## (101) SrHf(AsO4)2 surface [C2/m], outermost layer 2 O, subsurface 2 O and As
r2SCAN results
vertical relaxation of surface oxygen (negative towards the centre of the slab): -0.26 Å